When a neutral vacant Te site (Va_Te) (site 4 of 4) in zinc indium telluride (ZnIn₅Te₈) in C2 (28-atom cell, from the pure elements) is calculated with HSE06 (remark: doubtful: it includes the strain energy of another functional's geometry), the formation enthalpy is 0.4 eV.